| compound | symmetry | method | remark | net spin moment [μ_B/atom] |
|---|---|---|---|---|
| Cs2KCuF6 | Fm-3m | WC | - | 0.20 |
| Ag2Fe2SeTe3 | C2 | r2SCAN meta-GGA | not the ground state | 1.08 |